DFT results

vdW-DF2 predicts that an Al(Ni)^0 center (site 1 of 3) in trigonal Ru2CoNi3Al6 (space group P3m1) (36-site supercell) has a N(E) within ~0.4 eV of E_F of 0.400 states/eV per atom.

r2SCAN+SOC predicts that a Ti(Mo)^0 center in trigonal TiMoAlN (space group P-3m1) (32-site supercell) has a N(E) within ~0.4 eV of E_F of 0.514 states/eV per atom.

PBEsol gives a V(Te)^0 center (site 1 of 2) in rhombohedral La8SnSb3Te4 (space group R-3m) (32-site supercell) a N(E) within ~0.4 eV of E_F of 0.519 states/eV per atom.

LDA gives orthorhombic Lu2Sc2CS3 (space group Cmmm) a N(E) within ~0.4 eV of E_F of 0.310 states/eV per atom.

r2SCAN predicts that a Ga(Al) center in trigonal SrInAlGe2 (space group P3m1) (1/9 substitution) has a N(E) within ~0.4 eV of E_F of 0.108 states/eV per atom.

r2SCAN+D3(BJ) gives a Hg(Zn) center (site 3 of 3) in tetragonal CaZn11 (space group I41/amd) (1/22 substitution) a N(E) within ~0.4 eV of E_F of 0.187 states/eV per atom.

HSE06 gives rhombohedral VNi2Si3 (space group R3m) a N(E) within ~0.4 eV of E_F of 0.317 states/eV per atom.

rMS-RPBEl gives cubic CoZnSb (space group F-43m) a N(E) within ~0.4 eV of E_F of 0.728 states/eV per atom.

LAK predicts that monoclinic Mo3VSe5Te3 (space group Pm) has a N(E) within ~0.4 eV of E_F of 0.401 states/eV per atom.

r2SCAN predicts that a Ni(Ru) center in tetragonal MgLaRu2Ge2 (space group P4mm) (1/8 substitution) has a N(E) within ~0.4 eV of E_F of 0.459 states/eV per atom.

vdW-DF-cx gives tetragonal SrNiGe3 (space group I4mm) a N(E) within ~0.4 eV of E_F of 0.339 states/eV per atom.

PBEsol gives a Zn(Pd) center in cubic VPd12 (space group Im-3) (1/24 substitution) a N(E) within ~0.4 eV of E_F of 1.115 states/eV per atom.

HSE06 gives Sc3Zn7Ga2 (space group C2/m) a N(E) within ~0.4 eV of E_F of 0.487 states/eV per atom.

HSEsol predicts that Ti4O (space group Pmmm) has a N(E) within ~0.4 eV of E_F of 0.458 states/eV per atom.

r2SCAN predicts that a V(N)^0 center (site 2 of 2) in monoclinic In6N2P3Sb (space group Pm) (24-site supercell) has a N(E) within ~0.4 eV of E_F of 0.163 states/eV per atom.

HISS gives a Ba(Ca)^0 center (next to 3 Ba, 6 Ca and 3 Sr) in trigonal BaSr2Ca4 (space group P3m1) (28-site supercell) a N(E) within ~0.4 eV of E_F of 1.012 states/eV per atom.

vdW-DF-cx predicts that an Y(Zr) center (site 1 of 4) in trigonal Zr5Te6 (space group P-3m1) (1/15 substitution) has a N(E) within ~0.4 eV of E_F of 0.656 states/eV per atom.

LDA (VWN) gives a Co(Ni) center (next to 12 Ni) in cubic Ni7Sn (space group Fm-3m) (1/28 substitution) a N(E) within ~0.4 eV of E_F of 1.384 states/eV per atom, a spin polarization near the Fermi level of -30.92 %, a net spin magnetization integrated over the cell of 9.765 Bohr magnetons and a largest local spin magnetic moment μ_spin of 1.782 Bohr magnetons.

r2SCAN predicts that a Sc(Sn)^0 center (next to 4 Sc and 8 Sn) in tetragonal LaScSn6 (space group P4/mmm) (32-site supercell) has a N(E) within ~0.4 eV of E_F of 0.542 states/eV per atom.

r2SCAN gives a Sc(Ti) center (site 1 of 2) in orthorhombic TaTi3C4 (space group Cmmm) (1/12 substitution) a N(E) within ~0.4 eV of E_F of 0.198 states/eV per atom.

HSE12s+SOC predicts that beta-WP2 has a N(E) within ~0.4 eV of E_F of 0.130 states/eV per atom.

PBEsol predicts that a Bi(Sb) center (4-fold site) in tetragonal Sr2MnRh4Sb3 (space group P-4m2) (dopant: Bi, 6.67%) (remark: not the ground state) has a N(E) within ~0.4 eV of E_F of 0.660 states/eV per atom, a spin polarization near the Fermi level of -4.25 %, a net spin magnetization integrated over the cell of 20.37 Bohr magnetons and a largest local spin magnetic moment μ_spin of 3.808 Bohr magnetons.

HSE12 predicts that a Ca(Sr) center (3-fold site) in tetragonal Sr5Pt2Sn (space group I4/mcm) (dopant: Ca, 5%) has a N(E) within ~0.4 eV of E_F of 0.449 states/eV per atom.

r2SCAN+SOC gives monoclinic HfZr3Mo4Si4 (space group Pm) a N(E) within ~0.4 eV of E_F of 0.427 states/eV per atom.